DFT results

When AcCsSSe (space group R3m) is calculated with SevenNet-l3i5+D3(BJ) (machine-learned potential), the mean atomic volume is 35.3 Å3/atom.
When ScAlPAs (space group R3m) (-0.5% biaxial strain in the (11-20) plane) is calculated with GGA-PBEsol, the mean atomic volume is 23.9 Å3/atom.
We ran SevenNet-0 (machine-learned potential) on EuAgSeF (space group P4/nmm) and found that its formation energy per atom is -1.99 eV per atom.
When CdInNO (space group Pmc2_1) is calculated with HSE, the mean atomic volume is 16.0 Å3/atom.
When ordered CsSnBr2Cl0.5I0.5 (space group Amm2) is calculated with r²SCAN (remark: doubtful: the cell and its end members may not have kept one structure), the energy relative to the composition-weighted average of Cs2Sn2Cl5I and Cs2Sn2Br5I in their Amm2 forms is -0.865 meV atom⁻¹.
We ran PET-MAD-S 1.6+D3(BJ) (machine-learned potential) on Cs2Rb2TeHI (space group Imm2) and found that its B0 is 12 GPa.
When ordered Ga0.5Al0.5As0.75Sb0.25 (space group Amm2) is calculated with PET-MAD-S 1.6 (machine-learned potential) (remark: without LO-TO splitting), the highest phonon wavenumber at q = 0 (without LO–TO splitting) is 358 cm-1.
We ran PET-MAD-S 1.6 (machine-learned potential) on Cd7S4TeSe2 (space group Cm) and found that its modulus of rigidity (Hill average) is 15.02 GPa, its Hill-averaged Young's modulus is 41.14 GPa, its ω_max(Γ) of the simulation cell is 284.4 cm-1, its energy relative to the composition-weighted average of Cd7S4Se3 and Cd7S4Te3 in their Imm2 forms is 1.496 meV atom⁻¹, its Poisson's ratio (Hill) is 0.370 and its polycrystalline longitudinal elastic wave velocity vl is 3.748 km s⁻¹.
We ran GGA-PBEsol on Pd2PtV (space group P4/mmm) (under biaxial strain of -0.8% in the (100) plane) and found that its density of states N(E) averaged over approximately EF ± 0.2 eV is 1.071 states/eV per atom, its mean Fermi velocity ⟨vF⟩ is 2.356 10⁵ m/s, its spin polarization near the Fermi level is 84.27 %, its largest on-site spin moment is 1.323 μB, its energy relative to the unstrained structure is 1.844 meV atom⁻¹ and its average in-plane stress (tensile positive) is -2.607 GPa.
When Ga3LaMg4 (space group P4/mmm) is calculated with HISS, the calculated bandgap energy is 0.00 eV.
When Cs2KIrH6 (space group Fm-3m) is calculated with HSE, the formation energy per atom is -0.41 eV per atom.
When PdPbF6 (space group R-3) (+2% biaxial strain in the (0001) plane) is calculated with GGA-PBEsol (remark: without LO-TO splitting), the highest phonon wavenumber at q = 0 (without LO–TO splitting) is 541 cm-1.
We ran PET-OMAD-S (machine-learned potential) on Al3NSb2 (space group I-4m2) (remark: without LO-TO splitting) and found that its highest phonon wavenumber at q = 0 (without LO–TO splitting) is 405 cm-1.
We ran PET-OMat-S+D3(BJ) (machine-learned potential) on As3Co4S4Sb (space group P1) and found that its modulus of rigidity (Hill average) is 99.09 GPa, its Hill-averaged Young's modulus is 241.3 GPa, its ω_max(Γ) of the simulation cell is 404.5 cm-1, its energy relative to the composition-weighted average of CoAsS and CoSbS in their Pca21 forms is 18.64 meV atom⁻¹, its Poisson's ratio (Hill) is 0.218 and its polycrystalline longitudinal elastic wave velocity vl is 6.370 km s⁻¹.
We ran r²SCAN on GeSi5 (space group P2/m) and found that its formation energy per atom is 0.01 eV per atom.
We ran MACE-MPA-0 (machine-learned potential) on AgCa2Zn3 (space group R-3m) and found that its lowest ω_opt(Γ) (< 0 if imaginary) is 78.31 cm-1.
When Ga2Mg2S3Te2 (space group P-3m1) is calculated with DD-r2SCANH, the calculated bandgap energy is 2.36 eV.
When InO4Rb2Tl (space group P2/m) (under biaxial strain of +2% in the (010) plane) is calculated with r²SCAN, the energy relative to the unstrained structure is 6.134 meV atom⁻¹ and the average in-plane stress (tensile positive) is 2.963 GPa.
When AlCu2Sc3 (space group P4/mmm) is calculated with HSE, the calculated bandgap energy is 0.00 eV.
When La4Y2O9 (space group P3m1) is calculated with r²SCAN (remark: doubtful), the electron band mass is 2.22 m0.
We ran GGA-PBEsol on AtBe2P (space group I-42d) and found that its hole effective mass (harmonic mean over directions) is 0.303 m0, its modulus of rigidity (Hill average) is 35.22 GPa, its Hill-averaged Young's modulus is 87.37 GPa, its elastic constant C11 is 87.88 GPa and its elastic constant C12 is 32.18 GPa.
When Rb2NaTa3O9 (space group P-3m1) is calculated with MACE-MPA-0+D3(BJ) (machine-learned potential), the elastic constant C44 is 133.2 GPa, the Poisson's ratio (Hill) is 0.240, the polycrystalline longitudinal elastic wave velocity vl is 6.755 km s⁻¹, the transverse elastic wave velocity in the polycrystal is 3.949 km s⁻¹ and the ΘD (elastic) is 554.2 K.
When Cl6CsNb (space group R-3) is calculated with GGA-PBEsol (remark: doubtful: two programs disagree under PBEsol), the mean atomic volume is 28.3 Å3/atom.
We ran GGA-PBEsol on TbRu2B2 (space group I4/mmm) (-1.5% uniaxial strain along [110]) and found that its lattice constant a is 3.849 Å, its unit cell dimension c is 9.246 Å, its density is 9.280 g cm⁻³, its mean nearest-neighbour distance is 2.295 Å, its shortest bond length from Tb to its first coordination sphere is 3.008 Å and its maximum distance from Tb to its first-shell neighbors is 3.192 Å.
When Co2RuSi2 (space group I4/mmm) (under biaxial strain of +1% in the (001) plane) is calculated with mBEEF, the density of states N(E) averaged over approximately EF ± 0.2 eV is 0.993 states/eV per atom, the energy relative to the unstrained structure is 1.740 meV atom⁻¹ and the average in-plane stress (tensile positive) is 2.611 GPa.
When Ag2Au3 (space group I4/mmm) is calculated with r²SCAN (remark: doubtful), the density of states N(E) averaged over approximately EF ± 0.2 eV is 0.222 states/eV per atom.
We ran LDA on ordered Zr4Al0.5In0.5 (space group P4/m) and found that its mean atomic volume is 20.8 Å3/atom.
When Si5C (space group P3m1) is calculated with r2SCAN+SOC, the density of states N(E) averaged over approximately EF ± 0.2 eV is 0.067 states/eV per atom.
When ordered Hf0.5Ti0.5O2 (space group I4_1/amd) is calculated with r2SCANh, the calculated bandgap energy is 4.95 eV. Experiment gives Hf0.5Ti0.5O2 (orthorhombic, Pbcn) an optical gap of 3.42 eV (film, as deposited, indirect allowed transition, XPS Hf:Ti 0.48:0.52, optical absorption).
We ran vdW-DF-cx on GeO8Zr3 (space group Pmmm) and found that its electron band mass is 0.34 m0.
When Br6RuZr (space group P31m) (in the ZrRuI6 lattice) is calculated with DD-r2SCANH, the calculated lowest direct bandgap is 4.011 eV.
When Ga5Mg (space group P-62m) is calculated with GGA-PBEsol, the formation energy per atom is -0.03 eV per atom.